Simulation summary

Q: What does PET-OMAD-S (machine-learned potential) give for Sc2InAl2N5 (space group R-3m, No. 166)?
A: The E_f is -1.28 eV atom⁻¹.